| Crystal | System | Functional | Remark | Co 2p3/2 binding energy shift relative to the substrate peak [eV] | Co 2p3/2 BE shift from the substrate line (initial-state part only) [eV] | Co 2p3/2 XPS shift due to final-state effects, measured from the substrate's own peak [eV] |
|---|---|---|---|---|---|---|
| Co(0001) (clean surface) | surface Co atom (bonded to 9 Co, and to O of the adsorbate; 0.2 Å above the adsorbate-free surface's top heavy atom) beside intact adsorbed iPrOH, coverage 1.19 per nm² | r2SCAN ΔSCF on r2SCAN+rVV10 geometries | about the mean of a spin-split line | -0.10 | -0.17 | 0.07 |
| clean CoSi$_2$(111) with the surface stacking sequence Si/Co/Si | surface Co atom (bonded to H and 7 Si; 0.5 Å below the adsorbate-free surface's top heavy atom) beside adsorbed atomic H, coverage 0.91 per nm² | r2SCAN ΔSCF on r2SCAN+rVV10 geometries | its lab check passed, but had no case like this | -0.13 | 0.02 | -0.15 |